Simulation summary

According to HSE06, an interstitial O defect in the near-interface region of a SiO<sub>2</sub>/4H-SiC(11-20) stack (1.4 Å into the 4H-SiC from interface 1, bonded to 2 Si at charge +2, bonded to 3 Si at charge -2) (remark: one site in one model; one charge is only metastable; includes a wider rearrangement of the stack; the defect moves or rebonds away from this site; this method missed its lab check) has an ε(0/-2) − E<sub>VBM</sub>, a-SiO<sub>2</sub> of 5.90 eV, a CTL (0/-2) depth below the a-SiO<sub>2</sub> CBM of 1.57 eV, an E(-1/-2) − E<sub>V</sub> in terms of the 4H-SiC valence band edge of 3.25 eV, a depth of the -1/-2 charge transition level below the conduction band edge of 4H-SiC of -0.12 eV, an ε(-1/-2) − E<sub>VBM</sub>, a-SiO<sub>2</sub> of 5.65 eV and a CTL (-1/-2) depth below the a-SiO<sub>2</sub> CBM of 1.82 eV.
At the r²SCAN on HSE06 geometries level, a pair made of a B atom occupying a C lattice site and an Al atom occupying a Si lattice site (B<sub>C</sub>–Al<sub>Si</sub>) in 4H-silicon carbide (4H polytype, charge +1, spin 1/2, on the hexagonal site of Si and the quasi-cubic site of C, about Cs symmetry, nucleus: B with 3 Si at 1.93 to 1.96 Å and 1 Al at 2.38 Å, part of the defect and with the most spin) (remark: this charge is never the stable one; probably depends on the cell's size; a mean over unlike nuclei or directions; in a test radical the isotropic part was over 25% off the all-electron value) shows an a<sub>iso</sub>(¹¹B) of 14.2 MHz and an axial part b of the boron-11 hyperfine tensor (where A∥ = a + 2b) of 11.0 MHz.
At the HSE06-D3(BJ)//r²SCAN+rVV10 level, the reaction InI3* → In vacancy + InI3(g) at a top In atom (originally bonded to 3 O and 3 F) on fluorinated (111) facet of bixbyite In<sub>2</sub>O<sub>3</sub> carrying 3.4 F per square nanometre (cell area 1.78 nm²) (remark: not checked against measurements; a state may be metastable) shows a ΔE<sub>des</sub> of the etch product of 5.34 eV.
According to r2SCAN, interstitial F in Mo2C [Pbcn] (another low site, F next to 6 Mo and 5 C, 1.87 Å from the nearest ideal Mo site) has a smallest ħω of the three localized F modes in a rigid host lattice of 30 meV, an intermediate ħω of the three localized F modes in a rigid host lattice of 32 meV and a highest of the three localised-mode energies of fluorine (frozen host) of 50 meV.
According to rev-vdW-DF2 with HSE06 band edges, Zr on Zn's site in Zn4SeS3 [P-43m] (an ordered alloy, with the pure elements as reservoirs) (remark: not checked against measurements) has a formation energy (E<sub>F</sub> = E<sub>g</sub>/2) of 0.12 eV and a ground-state defect charge for E<sub>F</sub> − E<sub>V</sub> = E<sub>g</sub>/2 of 2 e.
At the r2SCAN level, a pair made of a Ti atom occupying an Al lattice site and an O atom occupying a N lattice site (Ti<sub>Al</sub>–O<sub>N</sub>) in aluminum nitride (lowest-energy structure taken separately for each charge) (remark: not checked against measurements) shows a lowest principal value of the defect elastic dipole, q = -1, Fermi energy at the valence-band maximum (expansion positive) of -0.7 eV, an intermediate principal value of the elastic dipole tensor (positive = expansive) for charge state -1, Fermi level at the VBM of 14.7 eV and a P<sub>1</sub> in the -1 charge state for E<sub>F</sub> = E<sub>v</sub> (elastic dipole principal values ordered P<sub>1</sub> ≥ P<sub>2</sub> ≥ P<sub>3</sub>, positive for dilatation of the crystal) of 15.5 eV.
According to HSE06, a pair made of a Li interstitial defect and a N atom occupying an O lattice site (Li<sub>i</sub>–N<sub>O</sub>) in monoclinic hafnium dioxide (charge -1, spin 1/2, on the O site with 4 Hf at a mean 2.20 Å, about C1 symmetry, nucleus: O with 4 Hf at 2.10 to 2.27 Å, 2.22 Å from the atom with the most spin) (remark: this charge is never the stable one) has a principal component of A(¹⁷O) with the smallest absolute value of -1.64 MHz, a ¹⁷O principal hyperfine coupling constant (middle by magnitude) of -2.63 MHz, a ¹⁷O HFC principal value A<sub>ii</sub> (greatest in magnitude) of -25.5 MHz and a core-polarization contribution to the ¹⁷O isotropic hyperfine coupling constant of 5.06 MHz.
At the PBEsol on rescaled r²SCAN geometries level, a free-standing 0.73 nm thick (100) film of AlPt [#198] (6 atomic layers thick, Al/Pt termination on both sides, each cut 0.92 Å above the adjacent Al/Pt layer, ordered O adsorption on the top side at a coverage of 4.2 atoms/nm²) (remark: this method missed its lab check on elements' work functions) shows a (Φ<sub>top</sub> + Φ<sub>bottom</sub>)/2 of 4.96 eV.
According to r²SCAN+rVV10, a free-standing (110) film of 9 cation layers cut from rock salt (Fm-3m) GaN (bare) (remark: not checked against measurements; unsure, as the film's gap is nearly or fully closed in r2SCAN+rVV10; it may have no barrier to the lower form; only metastable) has an E<sub>surf</sub> (mean of both faces) of 2.37 J/m2, an energy relative to bulk wurtzite (P63mc) of 1281.9 meV per cation, an energy relative to the most stable structure found for this film of 318 meV per cation and a magnitude of the vacuum-level step across the film of 0.02 eV.
At the r2SCAN level, Be and Ti co-doped wurtzite AlN (4.17% and 4.17% of cation sites, respectively) (zero stress, single Al<sub>44</sub>Be<sub>2</sub>Ti<sub>2</sub>N<sub>48</sub> SQS, homogeneous polarization switching via the nonpolar h-BN-like phase) (remark: not checked against measurements) shows a polarization switching barrier of 205.0 meV per formula unit, an end-point energy difference of the switching path (final minus initial) at fixed dopant arrangement of 0.0 meV per formula unit and a P<sub>s</sub> = ΔP/2 along the c axis of 134.0 μC/cm².
According to ωB97M-V/SMD//B3LYP-D4, the tin-oxo resist model compound Sn(CH<sub>3</sub>)(OH)<sub>2</sub>-OSn(OH)<sub>2</sub>CH<sub>3</sub> undergoing Sn–O cleavage by H<sub>3</sub>PO<sub>4</sub> in aqueous medium (3 added explicit waters, c(etchant) = 1 mol/L, via initial addition of the new group to the metal) (remark: this method missed its lab check; includes the metal's uptake of water; the metal may hold too few waters; forms with a further bridge, which can be much lower, were left out) has a G(reactant complex) − G(separated reactants) at 25 °C of -42.5 kJ mol⁻¹, a relative Gibbs energy of TS1 (Sn-O formation, 25 °C, separated reactants taken as zero) of -21.2 kJ mol⁻¹, a G(intermediate) − G(separated reactants) at 25 °C (bond intact, new non-aqua ligand on the metal) of -50.9 kJ mol⁻¹ and a ΔG of the product complex vs. separated reactants (25 °C) of -43.2 kJ mol⁻¹.
According to r2SCAN, a Zn atom (bonded to 4 O; 3.82 Å from the defect) at an O vacancy holding one H (charge -1; as H on metal; the missing O was bonded to 3 Ga; nearest metals Ga at 1.6 Å, Ga at 1.7 Å, Ga at 2.2 Å, Zn at 3.3 Å and Ga at 3.5 Å) in gallium zinc oxide (amorphous, 2 Ga per 1 Zn) (remark: such values missed their lab check; a learned potential made the glass; metals trap two of the electrons) has a nuclear quadrupole coupling constant C_Q of ⁶⁷Zn of -8.8 MHz and an EFG tensor asymmetry of 0.38.
According to HSE06, Si on N's site next to Ti on Si's site in β-Si3N4 [P63/m] (charge +2, spin 3/2, on the N site with 3 Si at a mean 1.74 Å, about Cs symmetry, nucleus: Si with 4 N at 1.71 to 1.78 Å, 3.09 Å from the atom with the most spin, mean of 2 alike) (remark: the ground state is unsure) has a N↑ − N↓ in the atom's Voronoi cell of 0.009 electrons, a local s-channel spin population (PAW-sphere projection) of 0.002 electrons, a p contribution to the site's PAW-sphere spin magnetisation of 0.002 electrons and a d-orbital spin population in the atom's PAW sphere of 0.002 electrons.
At the r2SCAN level, intergranular diffusion of Mn along the Σ5 (310)[001] symmetrical tilt boundary in fcc Cu (remark: this method missed its lab check) shows a segregation energy, E<sub>seg</sub>, with respect to the most stable bulk site in Cu (negative for attraction) of -0.56 eV.
According to TASK on r²SCAN geometries, SiGe (F-43m) at 6.25% V occupancy of the Si site (1.5×10²¹ V atoms per cm³) (ordered alloy, periodically repeated neutral dopants, lattice constants fixed at the undoped r2SCAN values, no SOC) (remark: not checked against measurements) has a calculated average energy above E<sub>v</sub> of the dopant-induced gap band in the majority-spin channel of 1.18 eV, a calculated minimum energy E<sub>min</sub> of the impurity-derived majority-spin gap states (vs. VBM) of 1.05 eV, a calculated majority-spin in-gap impurity band maximum above the valence band edge of 1.50 eV, an occupied fraction of the impurity-derived majority-spin gap states of 0.0 %, a proportion of the impurity-induced majority-spin gap states residing on vanadium of 59 % and a weight of the majority-spin in-gap impurity band on the neighbors of V of 12 %.
At the r²SCAN+rVV10 level, the etch step H(g) → H (on its neighbour Si), with the surface's Si-Si parted (the first reaction of H• near the Si-Si back bond of (*Ge)(*GeCl)(*Si)SiCl) on 2×1-reconstructed Si<sub>0.5</sub>Ge<sub>0.5</sub>(100) surface, one Cl per dimer atom (cell area 1.22 nm²) (remark: one random arrangement of the alloy) shows a ΔZPE_ads (before reaction) of 0.03 eV and a zero-point vibrational energy correction to the reaction energy, separated reactants to product of 0.19 eV.
According to r2SCAN, an O atom (bonded to 3 In and 1 Ga; to 3 In without the defect; 2.28 Å from the defect) at interstitial H (charge -1; as a hydroxyl; nearest metals In at 2.5 Å, In at 2.5 Å, In at 2.6 Å, In at 2.8 Å and Ga at 3.0 Å) in indium gallium oxide (amorphous, 1 In per 1 Ga) (remark: such values missed their lab check; a learned potential made the glass; metals trap two of the electrons, and in HSE06 such forms are almost never as stable as charge +1; includes a lasting rearrangement of the glass) has an electric quadrupole coupling constant C_Q of the O-17 nucleus of -3.59 MHz and an EFG tensor asymmetry of 0.17.
According to r2SCAN, a Be atom occupying an Al lattice site (Be<sub>Al</sub>) in ordered AlSb<sub>0.125</sub>As<sub>0.875</sub> [#216] (ordered alloy, 16e, local environment 3As+1Sb, average bond 2.49 Å) has a net atomic charge of Be from Bader analysis, defect charge state -1 of 1.56 e.
At the ωB97X-D3(BJ) level, gaseous RuH2Cl2 shows a dipole moment of 0.47 D.
According to r²SCAN on r²SCAN+rVV10 geometries, an N atom (bonded to 2 H and N, and to Ta of the surface; one of 2 alike) of intact adsorbed N2H4 on uncovered, distorted (100) face of TaN in its cubic phase (coverage = 0.65/nm2) (remark: the thin slab distorts; the surface is metastable, as it has a lower form) has an atoms-in-molecules (AIM) charge on N in the ground state of -0.85 e, a net Bader charge of the core-ionized nitrogen atom, core-hole charge included of -1.12 e and an adsorbate Bader electron gain in the core-hole state (overstates charge transfer) of 0.92.
At the r²SCAN on HSE06 geometries level, a Hg atom occupying an Al lattice site (Hg<sub>Al</sub>) in sapphire (aluminium oxide) (charge +1, spin 1, about C3 symmetry, nucleus: O with 4 Al at 1.84 to 2.01 Å, 4.2 Å from the atom with the most spin, mean of 3 alike) shows a ¹⁷O quadrupolar coupling constant C<sub>Q</sub> of 2.01 MHz and a N↑ − N↓ in the atom's Voronoi cell of 0.026 electrons.
At the LAK on r²SCAN geometries level, an O atom (bonded to 1 In and 2 Ga at 1.85 to 2.04 Å) in indium gallium oxide (amorphous, 1 In per 5 Ga) (defect-free, melt-quenched sample 5) (remark: such values missed their lab check; a learned potential made the glass) shows an electric quadrupole coupling constant C_Q of the O-17 nucleus of 5.54 MHz.
According to PBEsol on HSE06 geometries, a pair made of an Al atom occupying a Zn lattice site and an Ag atom occupying a Zn lattice site (Al<sub>Zn</sub>–Ag<sub>Zn</sub>) in zinc(II) oxide (+1 charge state, S = 1/2, symmetry close to C1) has a combined contribution of all silver atoms to the net spin magnetisation of 0.31 electrons, a combined contribution of all aluminum atoms to the net spin magnetisation of 0.00 electrons, a combined contribution of all oxygen atoms to the net spin magnetisation of 0.59 electrons and a combined contribution of all zinc atoms to the net spin magnetisation of 0.09 electrons.
According to LAK ΔSCF on r²SCAN geometries, a Ga atom (neighbours O at 1.87, 1.91, 1.94 and 1.96 Å; H at 1.82 Å; nearest metal Zn at 3.11 Å; 1.82 Å from the defect) at interstitial H (charge -1; as H on metal; nearest metals Ga at 1.8 Å, In at 2.1 Å, Ga at 2.5 Å, Zn at 2.6 Å and Ga at 2.6 Å) in amorphous In-Ga-Zn oxide (In:Ga:Zn = 1:3:2) (remark: not checked against measurements; a learned potential made the glass; usually not the lowest form at this charge; without the cell's charged background, about 0.2 eV higher per unit of positive charge) has a ΔBE(Ga 2p) relative to the Ga mean in the defect-free film of -0.59 eV.
According to transition-state theory on PBEsol with r²SCAN+rVV10's prefactor, a single Zr atom adsorbed on Ta(110) (remark: the same calculation in r2SCAN+rVV10 missed its lab check on barriers) has a single-path hopping rate in the most favorable direction at 25 °C of 5.1e+07 s⁻¹, a single-path hopping rate in the most favorable direction at 100 °C of 4.3e+08 s⁻¹, a single-path hopping rate in the most favorable direction at 250 °C of 4.9e+09 s⁻¹ and a single-path hopping rate in the most favorable direction at 400 °C of 1.9e+10 s⁻¹.
At the optB88-vdW//rev-vdW-DF2 level, SiBr on Si-terminated Mo<sub>5</sub>Si<sub>3</sub>(110) (remark: the same calculation in rev-vdW-DF2 missed its lab check) shows an E<sub>form</sub> (ref. SiH<sub>4</sub>(g), HBr(g), H<sub>2</sub>(g)) of -1.50 eV.
According to r²SCAN+rVV10 on rescaled rev-vdW-DF2 geometries, outward migration of fluorine at Rh(110) (1.6 F nm⁻², initial state: lowest-energy site 2.15–4.3 Å deep, final state: lowest-energy site ≤ 2.15 Å deep) (remark: not checked against measurements) has an energy barrier for the entire pathway, neglecting zero-point vibrational energy of 0.06 eV.
According to PBEsol, the band of the O-H stretch of weakly hydrogen-bonded OH bonded to Si (one mode per cell) at the reacting site before the step O-H* + O-HfI3* → (O)2HfI2* + HI (earlier: HfI4 binds at O-H and loses I as HI) on amorphous SiO<sub>2</sub> surface with 4.1 OH groups per nm² (simulation cell of 1.5 nm²) (remark: not checked against measurements; one small patch, and a learned potential made the glass; rough, from few k-points) has a total in-plane IR intensity per cell (both components added) of 710 km/mol.
At the r²SCAN on r²SCAN+rVV10 geometries level, an Al atom (in C4H10AlO; bonded to O and C, and to 2 N of the surface) of the adsorbed product of the step N-H* + AlMe2(OiPr) → N-AlMe(OiPr)* + CH4 on (111) surface of TiN with a full NH overlayer where the next nitrogen layer would lie (coverage = 1.08/nm2) (remark: an idealized termination; the product may have lower forms) shows an atoms-in-molecules (AIM) charge on Al in the ground state of 2.39 e.
According to PBE0-D3(BJ)//ωB97X-D3(BJ), the abstraction Al(CH<sub>3</sub>CH(CH<sub>3</sub>)O)(CH<sub>3</sub>)<sub>2</sub> + Br → Al(CH<sub>3</sub>C(CH<sub>3</sub>)O)(CH<sub>3</sub>)<sub>2</sub> + HBr in the gas phase has a ΔH<sub>rxn</sub> at 298 K of 9.3 kJ mol⁻¹.
According to optB88-vdW//rev-vdW-DF2, the reaction Ni(Me-amd)2(g) + 11 AlH(CH3)2(g) → NiAl3(s) + 2 Al(Me-amd)(CH3)2(g) + 6 Al(CH3)3(g) + 11/2 H2(g) (Me-amd: N,N'-dimethylacetamidinate) (remark: this method missed its lab check, putting depositions too far uphill) has a ΔE<sub>el</sub> for the reaction of -10.13 eV, a ΔG at 200 °C with each gas at 1 bar of -9.49 eV, a ΔG at 300 °C with each gas at 1 bar of -9.42 eV and a ΔG at 400 °C with each gas at 1 bar of -9.35 eV.
According to r²SCAN+rVV10, the band of the antisymmetric deformation of CH3 bonded to N (the lower in wavenumber of 2 such; 2 modes per cell) at the reacting site before the step NMe2* → NMe* + CH3* (earlier: NMe2 is adsorbed alone) on bare Ru(0001) (1.0 nm² cell) (remark: such values missed their lab check in r2SCAN+rVV10) has a harmonic vibrational frequency of the band's lowest mode of 1357 cm^-1 and a harmonic wavenumber of the highest mode in the band of 1378 cm^-1.